## Ag2CdS3SeSn (Cm)
HSE06 results
calculated largest E_g near the Fermi energy: 1.182 eV
calculated energy gap between occupied and unoccupied states: 1.182 eV

## ordered In0.6Al0.4N (R-3m)
SCAN0 results
calculated largest E_g near the Fermi energy: 3.586 eV
calculated energy gap between occupied and unoccupied states: 3.586 eV
experimental value: In0.6Al0.4N (alloy, P63mc): optical gap 2.3 eV (film, 298 K, apparent gap, high residual carrier concentration, optical transmittance)